We ran r²SCAN ΔSCF on an Al atom (bonded to 4 O at 1.75 to 1.92 Å; 2.8 Å from the defect's centre; 3.3 Å into the amorphous Al2O3 from the electrode's outer plane) at an O vacancy (1.9 Å into the amorphous Al2O3 from the electrode's outer plane) in a stack of amorphous Al2O3 between TiN(001) electrodes with 5.2 more O per nm² (remark: atoms' shifts narrowly missed their lab check; one small model of the interface; the stack has a lower, rebuilt form; the shift's zero is unsure by a few tenths of an eV; the frozen core made Al's shifts 12% off in test molecules) and found that its core-level Al 2p binding-energy shift (relative to the mean line 3 to 5.5 Å from the metal in the amorphous Al2O3 without the defect) is 0.46 eV.